First-principles data

r2SCAN, initial state alone gives half-Heusler HfPdSn (element: Hf) a mean Hf 4f7/2 core-electron binding energy (CEBE) neglecting final-state effects of 15.02 eV and a range of initial-state Hf 4f7/2 binding energies across sites of 0.00 eV.